{"compound": "an O vacancy in amorphous In-Ga oxide (In:Ga = 2:1)", "method": "DD-PBE0", "remark": "a learned potential made the glass; not checked against measurements; some of its traps are shallow in r2SCAN, and may ionise in a larger cell; leaves out sites that trap nothing; at some sites another trap is over 1 eV lower", "transition energy E(+2/0), standard deviation over sites [eV]": 0.37}
{"compound": "amorphous indium lanthanum oxide (In:La = 5:1 in atomic ratio) with interstitial hydrogen", "method": "r2SCAN", "remark": "a learned potential made the glass; not checked against measurements; the RPA puts such levels lower in energy", "SD over sites of the (+1/-1) CTL (hydridic H only at q = -1) [eV]": 0.29}
{"compound": "single hydrogen atom at an oxygen vacancy site in amorphous Al-Sn-Zn oxide, cation ratio Al:Sn:Zn = 1:2:4", "method": "HSE06", "remark": "a learned potential made the glass; not checked against measurements; the RPA puts such levels lower in energy; some of its traps are shallow in r2SCAN, and may ionise in a larger cell; at some sites another trap is over 1 eV lower", "transition energy E(+1/-1), standard deviation over sites [eV]": 0.33, "standard deviation over sites of the transition level ε(+1/-1), including any exothermic hop at each charge [eV]": 0.31}
{"compound": "fluorine substituting for oxygen in amorphous indium gallium zinc oxide (In:Ga:Zn = 5:1:3)", "method": "HSE06 (relaxed in HSE06)", "remark": "a learned potential made the glass; not checked against measurements; some sites trap no further electrons; some of its traps are shallow in r2SCAN, and may ionise in a larger cell", "transition energy E(+1/-1), standard deviation over sites [eV]": 0.27}
{"compound": "one F atom replacing one O atom in amorphous In-Zn oxide (In:Zn atomic ratio 1:5)", "method": "r2SCAN", "remark": "a learned potential made the glass; not checked against measurements; some of its traps are shallow in r2SCAN, and may ionise in a larger cell", "transition energy E(+1/-1), standard deviation over sites [eV]": 0.28}
{"compound": "amorphous indium scandium oxide (In:Sc = 5:1 in atomic ratio) with interstitial hydrogen", "method": "HSE06 (relaxed in HSE06)", "remark": "a learned potential made the glass; not checked against measurements; the RPA puts such levels lower in energy; some of its traps are shallow in r2SCAN, and may ionise in a larger cell", "transition energy E(+1/-1), standard deviation over sites [eV]": 0.25, "standard deviation over sites of the transition level ε(+1/-1), including any exothermic hop at each charge [eV]": 0.28}
{"compound": "nitrogen substituting for oxygen in amorphous indium gallium zinc oxide (In:Ga:Zn = 1:1:4)", "method": "DD-PBE0", "remark": "a learned potential made the glass; not checked against measurements, and a related check on crystals missed; a single hole may be bound too weakly", "transition energy E(+1/0), standard deviation over sites [eV]": 0.44, "site-to-site spread (1σ) in the (+1/0) defect level position above E_v [eV]": 0.42}